{"formula": "Co interstitial in a-MgSiO3", "case": "mean over cells' lowest sites", "xc": "r2SCAN", "remark": "not checked against measurements; a learned potential made the glass; inside a band", "(3+/2+) thermodynamic transition level above the valence band edge [eV]": -0.10}
{"formula": "gaseous CuFCl", "case": "name: chlorofluorocopper", "xc": "binary-encounter-Bethe (BEB) theory on G0W0 levels//ωB97X-D3(BJ)", "remark": "not checked against measurements", "total EI cross section (12 eV) [Å²]": 0.0155, "total EI cross section (15 eV) [Å²]": 0.624, "total EI cross section (20 eV) [Å²]": 2.10, "total EI cross section (30 eV) [Å²]": 4.32, "total EI cross section (50 eV) [Å²]": 6.46, "total EI cross section (70 eV) [Å²]": 7.19}
{"formula": "reaction in which H2O2 oxidizes the Si-Si bond of the silicon model cluster Si(SiH3)(OH)2-SiH3 in water", "case": "1 further explicit water, etchant at 1 mol/L, multistep oxidation", "xc": "PBE0-D3(BJ)/SMD//B3LYP-D4", "remark": "this method missed its lab check", "Δ‡G at 25 °C (greatest increase from the reactants or any preceding local minimum) [kJ mol⁻¹]": 106.3, "common logarithm of the transition-state theory (TST) rate per bond per second in 1 molar etchant at 25 °C": -5.8}
{"formula": "otherwise clean GaN(10-10)", "case": "reaction SiH2Cl2(g) + NH2* → NH(SiH2Cl)* + HCl(g) (exchange with a surface group; the two bonds swap partners) at a surface Ga atom, a neighbouring N bears H, 1.32 nm² cell", "xc": "transition-state theory on RPBE//r2SCAN+rVV10", "remark": "not checked against measurements; a barrierless path may exist; a lower path may exist", "log₁₀ of the rate of crossing the barrier from the gas, per free site, in s⁻¹, at p = 1 Torr and T = 700 °C": 0.5, "log₁₀ of the rate of crossing the barrier from the gas, per free site, in s⁻¹, at p = 1 Torr and T = 900 °C": 0.8, "log₁₀ of the rate of crossing the barrier from the gas, per free site, in s⁻¹, at p = 1 Torr and T = 1100 °C": 1.0, "log10 k (s⁻¹) for barrier crossing starting from an intermediate, 700 °C": 7.8, "log10 k (s⁻¹) for barrier crossing starting from an intermediate, 900 °C": 9.0, "log10 k (s⁻¹) for barrier crossing starting from an intermediate, 1100 °C": 9.8}
{"formula": "Al(CH3)2Cl2* dissociating to Al(CH3)2Cl* + Cl* on Al/Cu-terminated η2-CuAl(001) (b < c < a)", "xc": "rev-vdW-DF2", "remark": "this method missed its lab check; no saddle, as the path falls straight to the products; the top lies below the separated reactants or products", "barrier along the proposed path, relative to the adsorbed reactant [eV]": -0.05}
{"formula": "regular Si-O bond near the interface of SiO2 on Si0.5Ge0.5(001) strained to Si", "case": "0.8 Å into the amorphous SiO2 from interface 1, total charge 0, reaction: Si-O + H2 → Si-H + H-O", "xc": "HSE06", "remark": "one path at one site in one model; not checked against measurements", "E_IS − E(site⁰) − E(H2, gas) [eV]": 0.03, "E_TS relative to neutral site + H2(g) [eV]": 3.02, "final-state energy on the reaction path, measured from the unreacted neutral site and isolated H2 [eV]": 2.30}
{"formula": "amorphous In-Ga-Zn oxide (In:Ga:Zn = 1:3:2)", "case": "Ga atom (bonded to 4 O at 1.81 to 1.88 Å) (the highest in coupling of 3 such), defect-free, quenched sample 6", "xc": "r2SCAN", "remark": "such values missed their lab check; a learned potential made the glass", "NQCC C_Q for Ga-71 [MHz]": 19.4, "EFG tensor asymmetry": 0.73}
{"formula": "In-Ga-Zn oxide (amorphous, 3:2:1 metal atomic ratio)", "case": "O atom (bonded to 3 In and 1 Ga at 1.86 to 2.54 Å), defect-free, quenched sample 8", "xc": "r2SCAN", "remark": "such values missed their lab check; a learned potential made the glass", "electric quadrupole coupling constant C_Q of the O-17 nucleus [MHz]": -2.97, "EFG tensor asymmetry": 0.43}
{"formula": "Ir(111)-(2×2)-O (θ = 1/4, fcc sites)", "case": "O atom (in OS; bonded to S) of reacted SOCl2 (split into ClOS (on Ir and O) and Cl (on Ir)), coverage 0.98 per nm²", "xc": "PBEsol ΔSCF on r2SCAN+rVV10 geometries", "remark": "other products may be lower", "BE(O 1s) relative to the Fermi edge with single-line experimental calibration [eV]": 530.81}
{"formula": "Ni", "sg": "Fm-3m", "case": "(501)-oriented surface, unreconstructed, vicinal to (100)", "measured": "Ni (Fm-3m): work function = 5.01 eV (outgassed surface, photoelectric threshold)", "xc": "r2SCAN+rVV10 on rescaled PBEsol geometries", "remark": "not checked against measurements", "E_vac − E_F [eV]": 4.8}
{"formula": "monoclinic HfO2", "sg": "P21/c", "case": "iron interstitial (Fe_i), net spin 3 μB at charge +3 and 4 μB at charge +2", "xc": "HSE06", "remark": "a lower electronic state was found; such energies were too low in their lab check", "vertical PL energy, conduction band electron captured by the defect at q = +3 [eV]": 2.52, "vertical photoionisation energy for electron release from charge state +2 [eV]": 5.24}
{"formula": "Ge(100)-(2×1) slab with one H per dimer atom, after 1.6 HCl molecules per nm² are adsorbed", "case": "1.28 nm² cell", "xc": "r2SCAN+rVV10", "remark": "a rebuilt layer, which a real surface needn't reach", "mean Bader charge of added H bonded to 1 Ge [e]": -0.32, "mean H-Ge bond length for added H bonded to 1 Ge [Å]": 1.537}
{"formula": "a single Co adatom on Al(111) under 3% of biaxial compression", "xc": "RPBE", "remark": "not checked against measurements; the adatom is metastable, as it's lower once it enters or rearranges the surface; functionals disagree on its spin", "ΔE_hop, easy direction [eV]": 0.160}
{"formula": "SiF2N(CH3)2* → SiFN(CH3)2* + F* on the Mo/Si-terminated (110) surface of tetragonal MoSi2", "xc": "harmonic transition-state theory on RPBE//rev-vdW-DF2", "log10 of the forward rate constant in s⁻¹ at 200 °C": 4.2, "log10 of the forward rate constant in s⁻¹ at 300 °C": 6.0, "log10 of the forward rate constant in s⁻¹ at 400 °C": 7.2, "log10(k_rev/s⁻¹) at 300 °C, per site at unit coverages": 11.2}
{"formula": "rutile TiO2", "sg": "P42/mnm", "case": "Ga on Ti's site next to interstitial H, charge -1, spin 1/2, about C1 symmetry, nucleus: Ti with 6 O at 1.86 to 2.05 Å, 2.88 Å from the atom with the most spin", "xc": "HSE06", "remark": "hardly checked against measurements for such a metal; much of the isotropic part may be the PAW potential's error; the orbital term is left out, and may be large", "⁴⁷Ti Fermi contact term a_iso [MHz]": 1.28}
{"formula": "TaN", "sg": "P-62m", "case": "V solute, rich limits set by the pure elements or spontaneous vacancies, ignoring other compounds", "xc": "optB86b-vdW on r2SCAN geometries", "remark": "the same calculation in r2SCAN missed its lab check; may not be converged with the cell's size; this route is in doubt", "equilibrium activation energy for diffusion by the Ta vacancy mechanism, relative to its most stable site (Ta-rich limit) [eV]": 6.71, "N-rich equilibrium activation enthalpy of diffusion via V_Ta, with its most stable site as the zero of energy [eV]": 4.03}
{"formula": "an α-In2Se3-type monolayer of GaInSe3 (Se-Ga-Se-In-Se from the bottom)", "case": "relaxed from a polar start, fourfold metal below and sixfold above", "xc": "LDA", "remark": "not checked against measurements", "a [Å]": 3.877, "thickness between the outermost atomic planes [Å]": 6.43, "middle-anion height above the mean metal plane [Å]": 0.314, "vertical 2D polarization (up is positive) [pC/m]": -11.50, "out-of-plane electrostatic potential difference Δφ, vacuum above minus below [V]": -1.298}
{"formula": "hydroxylated (-111) face of monoclinic-phase ZrO2 bearing 4.5 bridging OH groups per square nanometer", "case": "Cl atom (bonded to Ti, and to Zr of the surface; one of 2 alike) of intact adsorbed TiCl4, coverage 0.75 per nm²", "xc": "r2SCAN ΔSCF on r2SCAN+rVV10 geometries", "remark": "its lab check passed, but had no case like this; a bond of the surface opens", "binding energy E_b of the chlorine 2p3/2 level with respect to the vacuum level of the surface without adsorbates (calibrated to one measured line) [eV]": 203.34}
{"formula": "hexagonal La2O3", "sg": "P-3m1", "case": "Cr on La's site, charge +1, spin 1, about C3v symmetry, nucleus: O with 1 Cr at 1.82 Å and 3 La at 2.40 to 2.41 Å, 1.82 Å from the atom with the most spin", "xc": "HSE06", "isotropic hyperfine interaction with the oxygen-17 nucleus [MHz]": -0.24, "axial component of the ¹⁷O hyperfine tensor, (A∥ − A_iso)/2 [MHz]": 4.82, "electric quadrupole interaction constant eQV_zz/h of O-17 [MHz]": -4.08, "asymmetry parameter of the electric-field-gradient (EFG) tensor": 0.00, "N↑ − N↓ in the atom's Voronoi cell [electrons]": 0.048, "p-orbital spin population in the atom's PAW sphere [electrons]": 0.030}
{"formula": "gas-phase abstraction Pt(CH3)3Cp + O → Pt(CH2)(CH3)2Cp + OH", "xc": "PBE0-D3(BJ)//ωB97X-D3(BJ)", "remark": "the same calculation in ωB97M-V missed its lab check on activation energies; the saddle lies below the separated products", "Δ‡H at 298 K (triplet PES, referenced to separated reactants) [kJ mol⁻¹]": -20.5}
{"formula": "diamond(111), with one H on each top C atom", "case": "etch step (*C)2CH2 + H(g) → (*C)CH3 + *C• (H• breaking the C-C back bond; once the site has reacted with 1 H2), 0.88 nm² cell", "xc": "transition-state theory on ωB97M-V//r2SCAN+rVV10", "remark": "r2SCAN+rVV10 missed its lab check on barriers; semilocal DFT tends to lower or remove radicals' barriers", "log10 of the rate per vacant site in s⁻¹ for barrier crossing from the gas phase, 1 Torr and 25 °C": -16.5, "log10 of the rate per vacant site in s⁻¹ for barrier crossing from the gas phase, 1 Torr and 250 °C": -7.2, "log10 of the rate per vacant site in s⁻¹ for barrier crossing from the gas phase, 1 Torr and 600 °C": -2.3}
{"formula": "zinc-blende GaSb", "sg": "F-43m", "case": "S on Sb's site, charge +1, atom: Ga with 1 S at 2.54 Å and 3 Sb at 2.67 Å, 2.5 Å from the defect", "xc": "r2SCAN", "net Bader charge on Ga in the ground state [e]": 0.47, "change in Ga Bader charge relative to the perfect crystal [e]": 0.16}
{"formula": "Ga-Zn-O in the amorphous phase (Ga:Zn at. ratio 2:1)", "case": "Zn atom (bonded to 4 O; 3.36 Å from the defect) at an O vacancy (charge 0; the missing O was bonded to 3 Ga; nearest metals Ga at 1.4 Å, Ga at 2.2 Å, Ga at 2.8 Å, Zn at 3.3 Å and Ga at 3.3 Å)", "xc": "HSE06 on r2SCAN geometries", "remark": "such values missed their lab check; a learned potential made the glass", "C_Q(⁶⁷Zn) [MHz]": 20.8}
{"formula": "alpha-Al2O3", "sg": "R-3c", "case": "Si on Al's site next to a vacancy of Al, charge +1, C3 symmetry, atom: the defect's Si, with 6 O as neighbours", "xc": "HSE06 at r2SCAN's lattice", "remark": "the ground state's spin is unsure", "Einstein frequency along the stiffest axis (all other atoms fixed) [cm-1]": 535}